Simulation summary

We ran rev-vdW-DF2 on solid Ga2(C11H24Te2)Cl6 (C11H24Te2 has SMILES CC(C)(C)[Te]CCC[Te]C(C)(C)C) (molecular solid, space group: P-1, formula units per primitive cell: 2) (remark: this method missed its lab check on differences between like compounds; probably too high, as the crystal has no thermal expansion or disorder) and found that its solid-to-vapor entropy change at 1 bar and 298 K is 263 J/(mol K).
When solid Si2H6O (SMILES [SiH3]O[SiH3]) (molecular solid, SG P212121, 4 f.u./primitive cell) is calculated with rev-vdW-DF2 (remark: this method missed its lab check on differences between like compounds; probably too high, as the crystal has no thermal expansion or disorder), the solid-to-vapor entropy change at 1 bar and 298 K is 174 J/(mol K).